DFT results

Task: estimate the PET-OMat-S (machine-learned potential) result for orthorhombic HfTaSi (Pnma, orthorhombic).
Answer: shear modulus (Hill average) 87.78 GPa, Young's modulus (Hill average) 224.4 GPa, highest zone-centre vibration of the computed cell 390.5 cm⁻¹, Poisson's ratio (Hill average) 0.278, longitudinal speed of sound in a polycrystal 4.860 km/s and transverse speed of sound in a polycrystal 2.693 km/s

Task: estimate the r2SCAN result for wurtzite GaAs (P63mc).
Answer: shear modulus (Hill average) 46.82 GPa, Young's modulus (Hill average) 115.5 GPa, elastic constant C11 140.3 GPa, elastic constant C12 45.27 GPa, elastic constant C13 27.99 GPa and elastic constant C33 166.8 GPa
In experiments on GaAs (F-43m), the Young's modulus is 117 GPa. In experiments on GaAs (zincblende, F-43m), the shear modulus is 48.8 GPa (isotropic polycrystal average).